Simulation summary

Calculations on SiH3CH3 adsorbed on Ru/Si-terminated CsCl-type RuSi(110) precovered with 2.1 tmm per nm² (0.97 nm² cell, tmm: trimethylenemethane) with rev-vdW-DF2 (remark: it may split as it lands) yield a minimum adsorbate–surface Si–Ru distance of 2.43 Å, a minimum Si(ads)-Si(surf) bond distance of 2.86 Å, a minimum adsorbate–surface H–Ru distance of 1.67 Å, a longest C–H bond in the adsorbed species of 1.10 Å, a C–Si bond length in the adsorbate of 1.89 Å and a longest Si–H bond in the adsorbed species of 1.86 Å.
Calculations on off-center O on Ru's site in Ru [P6₃/mmc] with r2SCAN + defect scattering theory yield a dilute-limit defect resistivity per at.% for current along a of 8.98 μΩ cm per at.%.
With rev-vdW-DF2, we obtain for atomic H adsorbed on Co/Si-terminated CoSi(100) precovered with 17.9 H per nm² (1.17 nm² cell) a minimum adsorbate–surface H–Co distance of 1.55 Å and a minimum adsorbate–surface H–Si distance of 1.82 Å.
With ωB97X-D3(BJ), we obtain for the reactant complex of the gas-phase abstraction WH2Cp2 + CF3 → WHCp2 + CHF3 (doublet) a ΔS with respect to the free reactants at 298 K and 1 bar of -160.3 J/(mol K), a length of the additional W-C bond between the two reactants of 2.53 Å, a Mayer bond order of the extra tungsten–carbon bond connecting the two reactant fragments of 0.58, a Σq_Hirshfeld (atoms of reactant 1) of 0.33 e and a summed atomic spin populations Σρ_spin of the reactant 1 fragment of 0.76.
With RPBE//rev-vdW-DF2, we obtain for the reaction 5 Ti(N(CH3)2)4(g) + 3 SiH3N(CH3)2(g) → Ti5Si3(s) + 23 CH3NCH2(g) + 16 H2(g) (remark: this method missed its lab check, putting depositions too far uphill) an electronic energy change of the reaction, ΔE of 25.26 eV, a Gibbs free energy of reaction at 200 °C and 1 bar partial pressure of each gas of 0.88 eV, a Gibbs free energy of reaction at 300 °C and 1 bar partial pressure of each gas of -3.36 eV and a Gibbs free energy of reaction at 400 °C and 1 bar partial pressure of each gas of -7.62 eV.
Calculations on the aqueous conversion of [Ta(C6H6NO6)(OH)2(H2O)] (pentagonal bipyramidal, singlet, ligand bound by 1 amine N and 3 carboxyl O) to [Ta(C6H6NO6)(OH)2(H2O)2] (dodecahedral, singlet, ligand bound by 1 amine N and 3 carboxyl O) (balanced by liquid water; ligand, in any protonation state: nitrilotriacetate) with PBE0-D3(BJ)/SMD//B3LYP-D4 with no outer waters (remark: not checked against measurements) yield a standard Gibbs energy change (ΔG°, 25 °C) of 27.2 kJ mol⁻¹.
With HISS + one-dimensional multiphonon theory with HSE06 coupling, we obtain for lithium on the zinc site neighboring nitrogen on the oxygen site (LiZn–NO) in InGaZnO₄ [P2/m] (with its cations ordered, on the O site with 2 Ga + 2 Zn neighbours at a mean 2.03 Å, net spin 1 μB at charge +3 and 2 μB at charge +2, in a metastable form at charge +3) (remark: it has rearranged away from the named sites; one charge is never the lowest (negative U); other routes probably dominate; such values missed their lab check badly, and real capture can be far faster) a direct multiphonon-emission cross section for conduction-band electron capture at 300 K, q = +3 of 6.1e-22 cm².
Calculations on the gas-phase protolysis TiCpCl3 + HCOOH → Ti(HCOO)Cl3 + CpH with transition-state theory with Eckart tunneling on ωB97M-V//ωB97X-D3(BJ) (remark: this method missed its lab check on rates) yield a log10 of the reaction efficiency k/k_coll at 100 °C in the high-pressure limit of -24.9, a log10 of the reaction efficiency k/k_coll at 200 °C in the high-pressure limit of -21.1, a log10 of the reaction efficiency k/k_coll at 300 °C in the high-pressure limit of -18.5 and a log10 of the reaction efficiency k/k_coll at 400 °C in the high-pressure limit of -16.7.
With r2SCAN+rVV10, we obtain for the reaction O-H* + O-Pd(hfac)* → (O)2Pd* + Hhfac (later ligand exchange; following O-H* + Pd(hfac)2 → O-Pd(hfac)* + Hhfac; the grafted Pd is bonded to one O and one OH of the surface) on amorphous SiO₂ with a surface OH density of 4.1 nm⁻² (1.45 nm² cell) (remark: one patch of a glass that a learned potential made) a zero-point correction to the activation barrier (from the start of the path) of -0.08 eV.
With r2SCAN on r2SCAN+rVV10 geometries, we obtain for a surface O atom (bonded to 3 Hf, and to Zr of the adsorbate; 1.4 Å below the adsorbate-free surface's top heavy atom) beside the adsorbed product of the step O-H* + O-Zr(C5H5)(NMe2)2* → (O)2Zr(C5H5)(NMe2)* + HNMe2 (earlier: ZrCp(NMe2)3 binds at O-H and loses NMe2 as HNMe2) on hydroxyl-covered monoclinic HfO₂(1̄11) with OH densities of 2.3 nm⁻² (terminal) and 2.3 nm⁻² (bridging) (coverage 0.76 per nm²) (remark: the product may have lower forms) an atoms-in-molecules (AIM) charge on O in the ground state of -1.34 e and a Bader atomic charge q(O) in the core-hole final state, hole charge counted of -0.82 e.
Calculations on gold on the boron site (AuB) in c-BN with r2SCAN with HSE06 band edges (remark: spin-orbit coupling matters here, and is left out; less sure for a partly filled d or f shell; the host's gap may be too narrow) yield a transition level ε(+/0) measured from the VBM of 1.89 eV, a transition level ε(+/0) measured down from the CBM of 3.90 eV, a transition level ε(0/−) measured from the VBM of 2.96 eV and a transition level ε(0/−) measured down from the CBM of 2.83 eV.
Calculations on an extra Y atom in amorphous sp²-bonded BN (charge +1, Fermi level at mid-gap, mean over cells' lowest sites) with PBEsol on r2SCAN geometries (remark: not checked against measurements; the glass is a bond-switching model; the glass settled further in some cells) yield a solution energy relative to bulk Y of -2.21 eV and a solution energy relative to a free yttrium atom of -6.82 eV.
Calculations on tin on the hafnium site (SnHf) in hafnon (HfSiO₄) (net spin 1 μB at charge +1 and 0 μB at charge 0) with HISS (remark: this method missed its lab check) yield a transition level ε(+/0) measured from the VBM of 0.53 eV and a transition level ε(+/0) measured down from the CBM of 7.68 eV.
Calculations on an ordered monolayer of the carboxylic acid C8H8O2 (R-COOH → RCOO* + ½ H2, R = benzyl) on pristine Rh(111) (3.22 molecules per nm², 1 per cell) with r2SCAN+rVV10 on rev-vdW-DF2 geometries (remark: this kind of calculation missed its lab check; such changes were mostly too negative) yield a ΔWF upon coating of -1.17 eV.
Calculations on an N atom (in C6H18N3Zr; bonded to 2 C and Zr; one of 3 alike) of the adsorbed product of the step O-H* + Zr(NMe2)4 → O-Zr(NMe2)3* + HNMe2 on Ge(100)-(2×1) with one OH and one H coadsorbed on each dimer in a non-alternating arrangement along the row (coverage 0.78 per nm²) with PBEsol ΔSCF on r2SCAN+rVV10 geometries (remark: its lab check passed, but had no case like this; the product may have lower forms) yield a binding energy E_b of the nitrogen 1s level with respect to the vacuum level of the surface without adsorbates (calibrated to one measured line) of 402.71 eV.
Calculations on gallium on the hafnium site neighboring a hydrogen interstitial defect (Ga_Hf–Hᵢ) in ordered Hf₀.₅Zr₀.₅O₂ [Pc] (polar orthorhombic phase, Hf and Zr in alternate (001) planes, charge +1, spin 1/2, about C1 symmetry, nucleus: O with 2 Hf at 2.10 to 2.18 Å, 1 Zr at 2.25 Å and 1 O at 2.27 Å, 2.27 Å from the atom with the most spin) with HSE06 hybrid DFT (remark: a lower, rearranged state exists) yield an isotropic ¹⁷O HFCC of -58.4 MHz, a ¹⁷O dipolar hyperfine coupling T (A∥ = a_iso + 2T) of -61.9 MHz, a C_Q(¹⁷O) of -5.21 MHz, a quadrupolar asymmetry parameter η_Q of 0.09, a Voronoi spin population of the atom of 0.379 electrons and a spin-up minus spin-down s occupation in the atom's PAW sphere of 0.010 electrons.